DFT results

CuLaGe [P6_3/mmc, #194] | r2SCAN meta-GGA | mean energy of a set of vacancies 2.06 eV
AlMn2 [I4/mmm, #139] | r2SCAN meta-GGA | mean energy of a set of vacancies 1.77 eV